Calculations on SrMg2O3 [Immm, No. 71] with HSE06+BSE yield a refractive index at 589 nm with excitons of 1.948.

Calculations on GaAl2BN4 [I-4] (at 2 GPa) with HSE06+BSE yield a refractive index at 589 nm with excitons of 2.279.

Calculations on InGa2AlO6 [R-3, No. 148] (at 5 GPa) with HSE06+BSE yield a refractive index at 589 nm with excitons of 1.986.

Calculations on zinc-blende MgSe [F-43m] (+3% biaxial strain in the (110) plane) with HSE06+BSE yield a refractive index at 589 nm with excitons of 2.478. Experimentally, unstrained MgSe (phase not stated) has a refractive index of 2.42 (at 589 nm).